1. Fe2Co2PtNi in Amm2, -2% biaxial strain in the (001) plane: EAM (force field) energy relative to the unstrained structure 4.415 meV/atom, half-trace of the in-plane stress tensor (compression negative) -2.926 GPa
2. orthorhombic BaTiO3 (barium titanium oxide) in Amm2, uniaxially strained by -1.5% along [010]: PET-OMat-S (machine-learned potential) energy relative to the unstrained structure 1.625 meV/atom, uniaxial tensile stress (negative in compression) -2.612 GPa
3. Y2PdInSn4 in P4/mmm, -1.5% uniaxial strain along [110]: PET-OMat-S (machine-learned potential) energy relative to the unstrained structure 1.276 meV/atom, uniaxial tensile stress (negative in compression) -1.167 GPa
4. ZrSnS4, two-dimensional structure, uniaxial strain εyy = +2%, y in-plane and ⊥ shortest lattice vector: MACE-MPA-0 (machine-learned potential) energy relative to the unstrained structure 2.922 meV/atom, 2D uniaxial stress σ (positive in tension) 1.136 N/m